r2SCAN and r2SCAN+rVV10 run on orthorhombic GaInP2S8 (P222) finished: max. EO coefficient r_ij = 2.50 pm/V, (n³r)_max = 19.6 pm/V, maximum n³r/ε with ε along the applied field = 3.11 pm/V
DFT-r2SCAN run on AgCuSc2O4 (P-6m2) finished: max. EO coefficient r_ij = 0.18 pm/V, (n³r)_max = 2.46 pm/V, maximum n³r/ε with ε along the applied field = 0.17 pm/V
DFT-r2SCAN run on rhombohedral Mg2O6TeZn (R3) finished: max. EO coefficient r_ij = 3.86 pm/V, (n³r)_max = 26.4 pm/V, maximum n³r/ε with ε along the applied field = 1.64 pm/V
DFT-r2SCAN run on orthorhombic MgO6V2 (Amm2) finished: max. EO coefficient r_ij = 3.07 pm/V, (n³r)_max = 21.6 pm/V, maximum n³r/ε with ε along the applied field = 1.22 pm/V
r2SCAN and r2SCAN+rVV10 run on orthorhombic FIO2 (P2_12_12_1) finished: max. EO coefficient r_ij = 9.60 pm/V, (n³r)_max = 79.1 pm/V, maximum n³r/ε with ε along the applied field = 7.03 pm/V
DFT-r2SCAN run on hexagonal InO3Y (P6_3cm) finished: max. EO coefficient r_ij = 1.28 pm/V, (n³r)_max = 10.7 pm/V, maximum n³r/ε with ε along the applied field = 0.86 pm/V
DFT-r2SCAN run on Cu2InAlSeS3 (P1) finished: max. EO coefficient r_ij = 3.43 pm/V, (n³r)_max = 68.8 pm/V, maximum n³r/ε with ε along the applied field = 6.97 pm/V
DFT-r2SCAN run on crawfordite (CNa3O7PSr) finished: max. EO coefficient r_ij = 1.26 pm/V, (n³r)_max = 4.55 pm/V, maximum n³r/ε with ε along the applied field = 0.46 pm/V
DFT-r2SCAN run on orthorhombic Li3S3Sb (Pna2_1) finished: max. EO coefficient r_ij = 1.97 pm/V, (n³r)_max = 25.2 pm/V, maximum n³r/ε with ε along the applied field = 1.51 pm/V
DFT-r2SCAN run on orthorhombic BaP10 (Cmc2_1) finished: max. EO coefficient r_ij = 1.23 pm/V, (n³r)_max = 37.1 pm/V, maximum n³r/ε with ε along the applied field = 2.75 pm/V
r2SCAN and r2SCAN+rVV10 run on AgAlSiTe4 (I-4) finished: max. EO coefficient r_ij = 5.87 pm/V, (n³r)_max = 150 pm/V, maximum n³r/ε with ε along the applied field = 14.5 pm/V
r2SCAN and r2SCAN+rVV10 run on BaAg2SiSe2S2 (C2) finished: max. EO coefficient r_ij = 3.03 pm/V, (n³r)_max = 45.0 pm/V, maximum n³r/ε with ε along the applied field = 4.11 pm/V
DFT-r2SCAN run on monoclinic O5SeW (Cc) finished: max. EO coefficient r_ij = 61.0 pm/V, (n³r)_max = 698 pm/V, maximum n³r/ε with ε along the applied field = 18.1 pm/V
DFT-r2SCAN run on rhombohedral CNNaO (R3m) finished: max. EO coefficient r_ij = 0.71 pm/V, (n³r)_max = 3.03 pm/V, maximum n³r/ε with ε along the applied field = 0.58 pm/V
r2SCAN and r2SCAN+rVV10 run on AgMg2GaTe4 (I-42m) finished: max. EO coefficient r_ij = 4.10 pm/V, (n³r)_max = 72.1 pm/V, maximum n³r/ε with ε along the applied field = 8.10 pm/V
r2SCAN and r2SCAN+rVV10 run on chalcopyrite As2MgSn (I-42d) finished: max. EO coefficient r_ij = 4.33 pm/V, (n³r)_max = 130 pm/V, maximum n³r/ε with ε along the applied field = 10.8 pm/V